Simulation summary

- added nitrogen atom in amorphous TaC, in one cell, at the highest saddle of the easiest endless path, with nearby atoms Ta 1.91, Ta 1.98, Ta 2.00 Å away, without zero-point energy: r2SCAN (remark: not checked against measurements; a cell of the glass isn't fully settled; the settled glass's own saddles weren't calculated, which makes the barrier unsure; the chain of hops may not join up in DFT; for H in metallic glasses such barriers are mostly above the measured ones; a learned potential made the glass) E_a for permeation from N2(g) per atom 1.78 eV